Within r2SCAN, AgHg2GaSe3S (Cm) is found to have a Debye temperature from elastic constants of 173.1 K.
Zr2Ti3Ni2 intermetallic (C2/m) was studied in PBEsol, where its Debye temperature from elastic constants equals 310.4 K.